First-principles data

## amorphous Ge20Se42Te38
r²SCAN+rVV10 results
remark: a learned potential made the glass
density: 4.879 g/cm³
Young's modulus: 17.5 GPa
mean coordination: 2.45
formation energy: -0.0553 eV/atom

## amorphous Ta63Si24Ti13 oxide
r²SCAN+rVV10 results
remark: a learned potential made the glass
density: 5.884 g/cm³
Young's modulus: 83.7 GPa
mean coordination of the cations: 5.17
mean bond length: 1.881 Å
formation energy: -3.03 eV/atom

## amorphous Zr41Si25Hf22Al12 oxide
r²SCAN+rVV10 results
remark: a learned potential made the glass
density: 5.305 g/cm³
Young's modulus: 114 GPa
mean coordination of the cations: 5.57
mean bond length: 2.001 Å
formation energy: -3.41 eV/atom

## amorphous Zr72Hf19Al9 oxynitride with 40% N
r²SCAN+rVV10 results
remark: a learned potential made the glass
density: 6.297 g/cm³
Young's modulus: 159 GPa
mean coordination of the cations: 5.90
mean bond length: 2.130 Å
formation energy: -2.79 eV/atom

## melt-quenched amorphous La₂O₃-TiO₂-MgO-Y₂O₃ (27.9 mol% TiO₂, 25 mol% MgO and 6.6 mol% Y₂O₃, balance La₂O₃)
r2SCAN meta-GGA results
remark: a learned potential made the glass
static dielectric constant: 23.8

## amorphous Si75La11Ba8K6 oxide
r2SCAN meta-GGA results
remark: a learned potential made the glass
static dielectric constant: 7.42

## amorphous Ge22S52.3Te25.7
a learned potential results
density: 3.480 g/cm³
number density: 31.95 atoms/nm³
mean coordination: 2.479

## melt-quenched amorphous Ta₂O₅-SiO₂-Nb₂O₅ (27.6 mol% SiO₂ and 4.3 mol% Nb₂O₅, balance Ta₂O₅)
r2SCAN meta-GGA results
remark: a learned potential made the glass
static dielectric constant: 15.4